Simulation summary

ZnAl2O4 spinel (+1.2% (001) biaxial strain) was studied in PBEsol, where its conduction-band effective mass equals 0.34 m₀.
Within optB88-vdW, HgBr in I4/mmm, No. 139 (ε_[100] = +0.8%, uniaxial) is found to have a conduction-band effective mass of 0.34 m₀.
LaAlO3 in R-3, No. 148 was studied in WC, where its conduction-band effective mass equals 2.17 m₀.
ordered KCl0.6Br0.4 in R-3m, No. 166 ([0001], [11-20] shear strain component = +3.6%) was studied in PBEsol, where its conduction-band effective mass equals 0.41 m₀.